Calculated properties

According to PBEsol, Nb4AsP3 [C2, No. 5] ((010)-plane biaxial strain: +2.25%, cell clamped out of plane) has a mean distance to the nearest neighbour of 2.560 Å, a shortest distance from P to its first shell of neighbours of 2.539 Å and a longest distance from P to its first shell of neighbours of 2.602 Å.